DFT results

Cd2ZnTe3 (Cm, No. 8), Cm ordering by DFT-PBEsol → cell volume per atom 32 Å^3/atom
Hg6S2Se3Te (P3m1), -1% biaxial strain in the (0001) plane by DFT-r2SCAN → cell volume per atom 29 Å^3/atom